Mo4FeCo3Si4 (space group Pm)
functional: r2SCAN meta-GGA
largest atom-resolved magnetic moment: 2.20 μB
magnetic polarization J: 0.24 T
magnitude of the spin polarisation P at the Fermi energy: 8 %
energy of the lowest non-ferromagnetic order relative to the ferromagnetic state: 6 meV per magnetic atom

Zn₄Be₁₂PoSe₁₅ (space group Cm, #8)
functional: r2SCANh
total magnetic moment per atom: 0.00 Bohr magnetons per atom

PdPtSe₂ (space group P4₂/mmc, #131)
functional: r2SCAN meta-GGA
total magnetic moment per atom: 0.00 Bohr magnetons per atom

Ti2TaO2N (space group Amm2)
functional: r2SCAN meta-GGA
total magnetic moment per atom: 0.00 Bohr magnetons per atom

Ba2Ga (space group Pnma)
functional: r2SCAN+rVV10
B0: 16 GPa

Ti₅ZnSb₃ (space group P6₃/mcm, #193)
functional: DFT (PBEsol)
mean atomic volume: 17.2 Å³/atom

Sc₄GaS₂ (space group Cmcm, #63)
functional: r2SCAN meta-GGA
mean atomic volume: 19.6 Å³/atom

NbSiO₄ (space group I4₁/amd, #141)
functional: r2SCAN meta-GGA
ρ_calc: 4.80 g cm⁻³
E_hull (compound itself excluded from the hull): 101 meV atom⁻¹
atomisation energy per atom: 6.55 eV/atom

Zr₄CAs(021) surface (space group Cmc2₁, #36)
functional: r2SCAN meta-GGA
surface energy σ: 1.57 J m⁻²

CdGe₂O₅ (space group Pbam, #55)
functional: r2SCAN meta-GGA
B0: 180 GPa

Cr23C6-type Fe₂₃B₆(111) surface
functional: r2SCAN meta-GGA
r2SCAN-calculated nitrogen adsorption energy ΔE_N: -1.22 eV

Ta₅In₂C₄ (space group P3̄m1, #164), non-spin-polarized
functional: r2SCAN meta-GGA
mean atomic volume: 13.9 Å³/atom

InHf₄S₈ (space group F4̄3m, #216)
functional: r2SCAN meta-GGA
B0: 41 GPa

Bi₃HfGeTa₁₁O₃₆ (space group P1, #1)
functional: r2SCANh
mean atomic volume: 12.4 Å³/atom

Ba₂RuN₄ (space group Pnma, #62)
functional: r2SCAN+rVV10
shear modulus μ: 36 GPa
modulus of elasticity in tension: 93 GPa

cubic titanium carbide
functional: DFT (PBEsol)
ρ_calc: 5.03 g cm⁻³
E_hull (compound itself excluded from the hull): -43 meV atom⁻¹
electronic DOS g(EF): 0.14 per eV per atom
experiment: density = 4.9 g/cm³ (fibre)

CaFe₆Al₆ (space group Immm, #71)
functional: r2SCAN meta-GGA
mean atomic volume: 14.2 Å³/atom

PbBe₂Si₂O₇ (space group Pmn2₁, #31)
functional: r2SCAN meta-GGA
shear modulus μ: 56 GPa
modulus of elasticity in tension: 136 GPa

Rh₅Cd₂SiB₂ (space group P4/mbm, #127)
functional: r2SCAN meta-GGA
formation energy per atom: -0.49 eV/atom

La6MgO4(PO4)4 (space group P-1)
functional: HSE06 hybrid DFT
theoretical bandgap: 6.65 eV

PtZr₈As₄Te₈ (space group R3̄m, #166)
functional: r2SCAN meta-GGA
mean atomic volume: 25.0 Å³/atom

LuRhO₃ perovskite(100) surface, on: cation
functional: r2SCAN meta-GGA
remark: with the NH3 split
adsorption energy for NH₃ bound to a cationic metal or metalloid centre: -1.91 eV

RbTaSe₂ (space group P6₃/mmc, #194)
functional: r2SCAN+rVV10
ρ_calc: 7.52 g cm⁻³
E_hull (compound itself excluded from the hull): 118 meV atom⁻¹
atomisation energy per atom: 4.67 eV/atom

LaZnPO (space group P4/nmm, #129)
functional: the study of doping limits (r2SCAN+rVV10, against HSE06's band edges)
lowest Fermi level attainable by p-type doping, referenced to the VBM: 0.06 eV
depth of the n-type pinning level below the bottom of the conduction band: 0.00 eV

TlBaBiTeO₆ (space group P4/nmm, #129)
functional: r2SCAN+rVV10
total magnetic moment per atom: 0.00 Bohr magnetons per atom

barium aluminum tantalate (space group Fm3̄m, #225)
functional: G₀W₀@r2SCAN
theoretical direct–fundamental quasiparticle gap difference (G₀W₀, electron–hole interaction neglected): 0.00 eV

Ti₃NbC₄ (space group Pm3̄m, #221)
functional: r2SCAN meta-GGA
formation energy per atom: -0.90 eV/atom

hcp magnesium (space group P6₃/mmc, #194)
functional: DFT (PBEsol)
shear modulus μ: 19 GPa
modulus of elasticity in tension: 49 GPa
experiment: shear modulus = 17 GPa (298 K, annealed), Young's modulus = 44.7 GPa (isotropic)

Th₃TeO₈(001) surface (space group Cm, #8)
functional: r2SCAN+rVV10
surface energy σ: 0.85 J m⁻²

GeMoO₄(001) surface (space group P2₁2₁2, #18)
functional: r2SCAN+U
surface energy σ: 1.28 J m⁻²

Ti₄Ge₃Sb₅(001) surface (space group P4̄2m, #111)
functional: r2SCAN meta-GGA
surface energy σ: 0.89 J m⁻²

Sr3Ca2As3 (space group P63/mcm), (11-20) surface
functional: r2SCAN+rVV10
E_vac − EF: 2.83 eV